{"formula": "H-covered Ge(110) with one adatom bound to each topmost Ge", "case": "etch step (*Ge)(*GeH)2GeH + HF(g) + H2O(g) → (*Ge)(*GeH)2GeF + H2(g) + H2O(g) (HF replacing H, with H2O as the proton's relay), 1.36 nm² cell", "xc": "r2SCAN+rVV10", "Ge-F distance at the transition state (a bond that the reaction forms) [Å]": 2.04, "O-H distance at the transition state (a bond that the reaction forms) [Å]": 1.03, "H-H distance at the transition state (a bond that the reaction forms) [Å]": 0.98, "scissile F–H bond length in the transition structure [Å]": 1.44, "scissile O–H bond length in the transition structure [Å]": 1.25, "scissile Ge–H bond length in the transition structure [Å]": 1.78}